First-principles data

Within RPBE//rev-vdW-DF2, cyclo[C(CHCH3)CHCHCHCHCH]* + O* → cyclo[C(CHCH2)CHCHCHCHCH]* + OH* on Mo(110) (remark: not checked against measurements) is found to have a reaction energy with each species adsorbed separately of 0.51 eV.
The complex formed by a N atom occupying an O lattice site and a C atom occupying an Al lattice site in corundum (aluminum oxide) (charge state -2) was studied in r²SCAN, where its q_Bader(Al) for one atom 2.2 Å from the defect center equals 2.50 e, its q_Bader(Al) for one atom 2.3 Å from the defect center equals 2.50 e, its q_Bader(Al) for one atom 2.4 Å from the defect center equals 2.50 e, its q_Bader(O) for one atom 2.5 Å from the defect center equals -1.62 e, its average Bader charge of 2 O atoms 2.6 Å from the defect center equals -1.60 e and its partial charge q from Bader analysis of one O atom 2.7 Å away from the defect center, the lower in signed value of 2 types there equals -1.68 e.
A Pt interstitial defect in α-quartz silica (total magnetic moment 0 μB for q = +2 and 1 μB for q = +1) was studied in r²SCAN (remark: a lower electronic state was found; such barriers missed their lab check, and real ones can be far lower), where its classical h⁺ capture barrier (CCD curve crossing, q_initial = +1) equals 0.01 eV and its nonradiative hole capture barrier in the Marcus approximation, charge state +1 before capture equals 0.03 eV.
A Sc atom occupying a Sn lattice site in rutile tin dioxide (q = -1, w/o free-carrier scattering, directional avg.) was studied in PBEsol (partly with r2SCAN force constants) + T-matrix and Boltzmann transport (remark: the same calculation in r2SCAN missed its lab check on dopants that give free carriers; the defect's scattering is probably a little low), where its 300 K lattice thermal conductivity at a defect density of 1E17 cm-3 equals 38.4 W/(m·K), its 300 K lattice thermal conductivity at a defect density of 1E18 cm-3 equals 38.3 W/(m·K), its lattice thermal conductivity at room temperature for a defect concentration of 1 × 10¹⁹ cm⁻³ equals 37.9 W/(m·K), its κ_latt(300 K) at a defect concentration of 1×10²⁰ cm⁻³ equals 34.4 W/(m·K) and its lattice thermal conductivity (LTC) with 1 × 10^21 defects/cm^3 at room temperature equals 22.0 W/(m·K).
A Zn atom (bonded to 4 O; 3.43 Å from the defect) at an O vacancy holding two H (charge +2; as one H on metal and a hydroxyl; the missing O was bonded to 2 In and 1 Zn; nearest metals In at 1.9 Å, Zn at 2.3 Å, In at 2.6 Å, Ga at 2.9 Å and Ga at 3.3 Å) in amorphous In-Ga-Zn-O (In:Ga:Zn = 3:2:1) was studied in r²SCAN (remark: such values missed their lab check; a learned potential made the glass), where its zinc-67 quadrupolar coupling C_Q equals 29.4 MHz and its ηQ equals 0.60.
Within r2SCAN + Boltzmann transport with a constant mean free path, Sc2BC2 (#139) (r²SCAN geometry) (remark: this method missed its lab check; the bands' parts of the mean Hall coefficient nearly cancel, so unequal scattering could change even its sign) is found to have an apparent Hall density at T = 295 K based on the magnitude of the average RH of 25.2 ×10²² cm⁻³ and a Hall mobility at 295 K normalized to a 1 nm mean free path of 0.159 cm²/(V s).
Hf2PdH2 (I4/mmm) (r2SCAN structure) was studied in r2SCAN + spin-orbit coupling + Boltzmann transport with a constant relaxation time (remark: the same calculation in r2SCAN missed its lab check on Hall coefficients for a constant mean free path; a component's sign depends on the scattering that is assumed), where its weak-field ordinary Hall coefficient at 295 K with the magnetic field along the a axis equals -1.20 ×10⁻¹⁰ m³/C, its weak-field ordinary Hall constant at 295 K for a c-axis field (positive if hole-like) equals 0.414 ×10⁻¹⁰ m³/C and its ordinary RH at 295 K (low-field limit, directional average, negative if electron-like) equals -0.659 ×10⁻¹⁰ m³/C.
Within r²SCAN, tungsten (W) (#229) (under [110] uniaxial tensile stress) (remark: past the first instability in r2SCAN) is found to have a σ_true at 22.5% tensile strain of 52.7 GPa, a σ_true at 25% tensile strain of 53.8 GPa, a σ_true at 27.5% tensile strain of 54.3 GPa, a σ_true at 30% tensile strain of 54.1 GPa, a σ_true at 32.5% tensile strain of 53.5 GPa and a σ_true at 35% tensile strain of 52.3 GPa.
Ir_1 on Ta(110) was studied in transition-state theory on PBEsol with r2SCAN+rVV10's prefactor (remark: the same calculation in r2SCAN+rVV10 missed its lab check on barriers), where its per-path rate constant for hopping in the lowest-barrier direction at 25 °C equals 0.065 s⁻¹, its per-path rate constant for hopping in the lowest-barrier direction at 100 °C equals 30 s⁻¹, its per-path rate constant for hopping in the lowest-barrier direction at 250 °C equals 33000 s⁻¹ and its per-path rate constant for hopping in the lowest-barrier direction at 400 °C equals 1.6e+06 s⁻¹.
An In atom (with a share of the trapped electrons; neighbours O at 2.10, 2.11, 2.21 and 2.32 Å; nearest metal In at 2.96 Å; 1.51 Å from the defect) at an O vacancy (charge 0; the missing O was bonded to 3 In; nearest metals In at 1.5 Å, In at 2.0 Å, In at 2.3 Å, In at 3.4 Å and In at 3.6 Å) in amorphous In2O3 was studied in HSE06 on r2SCAN geometries (remark: such values missed their lab check, which had only other elements; a learned potential made the glass; it may ionize in a larger cell), where its ¹¹⁵In C_Q equals 159 MHz and its ηQ equals 0.30.
Within RPBE, face-centered cubic lead (remark: the lattice has imaginary phonons at 295 K in one or more functionals) is found to have an a-axis lattice constant of 5.1057 Å. Experimentally, it has a = 4.95 Å (fcc (A1), 293 K, 99.99% purity, X-ray diffraction).
an interstitial O2 molecule in amorphous InGaZnO4 of low density (5.24 g/cm³) (at a site beside a void where it rests at charge 0 as a triplet O2 molecule, with O bonded to no metal, and O bonded to no metal) was studied in HSE (remark: a learned potential made the glass; not checked against measurements, and a related check on crystals missed; one site in one model; includes a lasting rearrangement of the glass), where its U_eff equals -0.57 eV.
Within LAK + defect scattering theory, interstitial Si in Ta2Si (I4/mcm) (remark: not checked against measurements; a host atom left its site as it relaxed; spin-orbit coupling would change it) is found to have a Tr(Δρ0)/(3c) (c → 0) of 30.9 μΩ cm per at.%.
Within r2SCAN+rVV10, a shorted capacitor of tetragonal (P4mm) KNbO3 (001) between Co-ended CoAl(001) electrodes (17 cation planes thick, ending in NbO2, CsCl-type CoAl strained to fit the film, abrupt single-domain model, planes counted from the interface that the polarization points away from) (remark: not checked against measurements) is found to have a polar cation–anion offset (out of plane, cation plane no. 13) of 0.10 Å, a polar cation–anion offset (out of plane, cation plane no. 14) of 0.05 Å, a polar cation–anion offset (out of plane, cation plane no. 15) of 0.09 Å, a polar cation–anion offset (out of plane, cation plane no. 16) of 0.04 Å and a polar cation–anion offset (out of plane, cation plane no. 17) of 0.11 Å.
Within a collision-limit estimate on CCSD(T)//PBE0-D3(BJ), the gas-phase reaction AlMe2(Me-amd) → AlMe2 + Me-amd (Me-amd: N,N'-dimethylacetamidinato) (remark: not checked against measurements; the program warned about an electronic state) is found to have a log10(k∞,max/s⁻¹) at 200 °C of -37.6, a log10(k∞,max/s⁻¹) at 300 °C of -27.6 and a log10(k∞,max/s⁻¹) at 400 °C of -20.5.
the gas-phase dissociation C6F5⁻ → C6F4 (SMILES Fc1c#cc(F)c(F)c1F) + F⁻ (parent molecule: pentafluorophenyl radical) was studied in ωB97M-V//ωB97X-D3(BJ) (remark: not checked against measurements), where its ΔE of dissociation at 0 K equals 3.81 eV.
A Si atom (bonded to 3 O at 1.55 to 1.56 Å; 5.0 Å from the defect's centre; 1.7 Å into the amorphous SiO2 from the interface) at an O vacancy with added H (charge +3; 1.2 Å into the amorphous InGaZnO4 from the interface) in a stack of all-amorphous SiO2-on-InGaZnO4 stack was studied in r2SCAN ΔSCF on HSE06 geometries (remark: atoms' shifts narrowly missed their lab check; one small model of the interface; includes a wider rearrangement of the stack; atoms move off their sites; the passivant doesn't stay bonded at the defect; a final state kept from drawing electrons into an empty level; the frozen core made Si's shifts 12% too large in test molecules), where its XPS binding-energy shift of Si 2p from the same atom's defect-free value equals 2.31 eV.
An H atom (neighbours Zn at 1.60 Å (which has 3 O), Zn at 1.86 Å (4 O); nearest O at 2.40 and 2.50 Å) at interstitial H (charge -1; as H on metal; nearest metals Zn at 1.6 Å, Zn at 1.9 Å, Ga at 2.2 Å, Ga at 3.0 Å and Ga at 3.1 Å) in amorphous Ga-Zn mixed oxide with a molar Ga-to-Zn ratio of 1:1 was studied in LAK on r2SCAN geometries (remark: such values missed their lab check, which had only other elements; a learned potential made the glass; usually not the lowest form at this charge), where its C_Q(²H) equals 0.062 MHz and its ηQ equals 0.24.
Within r2SCAN+rVV10, the reaction Si-N + H2O → Si-OH + H-N of one molecule with one Si-N bond in amorphous phase of Hf2Si2O5N2 (at one 1.78 Å bond picked for a low transition state and for a low product, with the attacked Si bonded to 3 O and 1 N, and the leaving N to 3 Si at angles of 116° and 120° to the bond) (remark: a learned potential made the glass; rough, as the saddle's unstable mode wasn't resolved) is found to have a zero-point energy correction to the transition-state energy relative to the free gas and the empty glass of 0.03 eV.
A Rh atom occupying a Ga lattice site in wurtzite gallium nitride (total magnetic moment 1 μB for q = +1 and 2 μB for q = 0) was studied in DD-r2SCAN (remark: such barriers missed their lab check, and real ones can be far lower), where its Marcus barrier for electron capture in charge state +1 equals 0.91 eV and its nonradiative hole capture barrier in the Marcus approximation, charge state 0 before capture equals 0.38 eV.
Within CCSD(T)//ωB97X-D3(BJ), the gas-phase dissociative electron attachment e⁻ + Si(O)MeF → SiOF + CH3⁻ (remark: not checked against measurements) is found to have a 0 K thermochemical threshold energy of 3.72 eV.
the transition state of the gas-phase reaction HCl + SiH3OSiOSiH3 → SiHCl(OSiH3)2 (singlet path; second reactant: a molecular model of a twofold Si, which is a silylene; surface modeled: silica) was studied in ωB97X-D3(BJ), where its magnitude of ν_imag equals 1102 cm^-1 and its Hirshfeld group charge Q of the atoms originating from the first reactant equals -0.17 e.
Be-doped rock-salt MgO (2 Be replacing Mg in 16 formula units) (one quasi-random cell, (111) film at +1% biaxial strain, space group P1, pseudocubic axes a ≤ b ≤ c, single domain at 0 K and fixed strain) was studied in r2SCAN+rVV10 with PBEsol's Born charges and ε∞ (remark: this method missed its lab check; r2SCAN+rVV10 misses the rise in permittivity seen in real (Be,Mg)O films), where its lowest eigenvalue of ε(0) equals 9.42, its median eigenvalue of the static permittivity tensor εs equals 9.93 and its largest eigenvalue of the static dielectric tensor equals 10.6.
Within DD-PBE0 on r2SCAN+rVV10 geometries, TiO2 in the rutile structure with Ti partially replaced by Dy and Ta (1 and 1, respectively, in 8 formula units) (energetically most favorable arrangement found, stress-free monoclinic cell (Cm)) (remark: not checked against measurements; 4f levels left out) is found to have a calculated bandgap of 3.44 eV.
Within harmonic transition-state theory on optB88-vdW//rev-vdW-DF2, the loss of one H atom from adsorbed CH2CHCH to the Ni(111) surface, leaving CHCHCH* and H* (remark: the same calculation in rev-vdW-DF2 missed its lab check on barriers) is found to have a log10(k1/s⁻¹), forward step, T = 200 °C of 9.0, a log10(k1/s⁻¹), forward step, T = 300 °C of 9.8, a log10(k1/s⁻¹), forward step, T = 400 °C of 10.3 and a log10 kb (s⁻¹ per site, unit coverages) at 300 °C of 8.1.
Within LDA on r2SCAN+rVV10 geometries, a free-standing (100) film of 6 cation layers cut from polar orthorhombic (Pca21) Hf0.5Zr0.5O2 (polar axis c, Hf and Zr in alternate planes, with 1 H2O taken up on each face per 26 Å² cell) (remark: the same calculation in r2SCAN+rVV10 missed its lab check) is found to have a surface energy (mean of both faces, relative to the crystal and free H2O at 0 K) of 0.29 J m-2 and an adsorption energy per H2O relative to the bare film (negative if favorable) of -2.436 eV.
Within r²SCAN, an O atom (bonded to 3 In and 1 Ga; 2.64 Å from the defect) at an O vacancy holding one H (charge -1; as H on metal; the missing O was bonded to 1 In and 2 Ga; nearest metals Ga at 1.8 Å, In at 2.1 Å, Ga at 2.7 Å, In at 3.2 Å and Zn at 3.3 Å) in amorphous In-Ga-Zn-O (In:Ga:Zn = 2:1:1) (remark: not checked against measurements; a learned potential made the glass; it may ionize in a larger cell; metals trap two of the electrons, and in HSE06 such forms are almost never as stable as charge +1; includes a lasting rearrangement of the glass; without the cell's charged background, about 0.2 eV higher per unit of positive charge; with the core hole its sign may differ) is found to have an O 1s binding energy shift in the initial-state approximation, relative to the O mean in the pristine film of 0.45 eV and an O 1s binding energy shift in the initial-state approximation, relative to the same atom without the defect of 0.00 eV.
Within PBEsol (partly with r2SCAN force constants) + T-matrix and Boltzmann transport, interstitial Na in diamond cubic Si (Fd-3m) (charge +1, no free-carrier scattering, 1e20 defects/cm³) (remark: the same calculation in r2SCAN missed its lab check on dopants that give free carriers) is found to have a phonon thermal conductivity at 200 K of 154 W/(m·K), a phonon thermal conductivity at 400 K of 69.3 W/(m·K) and a phonon thermal conductivity at 600 K of 45.4 W/(m·K).
inward transport of atomic nitrogen at the NiSi2 (111) facet terminated by silicon (nitrogen at 2.0 atoms per nm², moving from its lowest energy minimum at depths up to 2.58 Å to its lowest at depths of 2.58 to 5.16 Å) was studied in BEEF-vdW + harmonic transition-state theory on rescaled rev-vdW-DF2 geometries and vibrations (remark: not checked against measurements; a whole plane shifted sideways, so it may depend on the slab's size), where its log₁₀(k/s⁻¹) at 200 °C equals 6.0, its log₁₀(k/s⁻¹) at 300 °C equals 7.2 and its log₁₀(k/s⁻¹) at 400 °C equals 8.1.
Within r²SCAN, ZrO2 (Pca2₁) (in-plane cell vectors of the polar phase's (001) plane scaled by 0% biaxial strain, own orientation of lowest energy) (remark: not checked against measurements) is found to have an energy relative to the polar o-phase (Pca2_1) film of 0.0 meV per formula unit.
The ligand transfer Cl* + CH3COOH → CH3COO* + HCl, which hands CH3COO to a top Hf atom (originally bonded to 4 O and 3 Cl) on chlorinated monoclinic HfO2(-111), with 9.2 Cl per nm² (1.31 nm² cell) was studied in r2SCAN+rVV10 (remark: includes the strain of a crowded layer), where its O-Hf separation at the saddle point (bond formed in the reaction) equals 2.06 Å, its H-Cl separation at the saddle point (bond formed in the reaction) equals 1.59 Å, its r(H-O) at the TS, bond broken equals 1.15 Å, its Cl–Hf distance at the saddle point, shorter of two bonds broken by the reaction equals 3.99 Å, its r‡(Cl-Hf), longer of two cleaved bonds equals 4.51 Å and its lower limit of the imaginary vibrational frequency at the transition state equals 42 cm^-1.
Within r2SCAN ΔSCF on r2SCAN+rVV10 geometries, a Hf atom (in Cl3Hf; bonded to 3 Cl, and to 2 N of the surface) of the adsorbed product of the step N-H* + HfCl4 → N-HfCl3* + HCl on (10-10)-oriented β-Si3N4 with surface concentrations of 4.5 × 10¹⁴ NH2/cm² and 4.5 × 10¹⁴ NH/cm² (0.76 nm⁻² coverage) (remark: not checked against measurements; the product may have lower forms; less sure for a transition metal in a compound) is found to have an initial-state term of ΔEB(Hf 4f7/2) relative to Hf attached to 4 Cl in HfCl4 gas of -1.92 eV.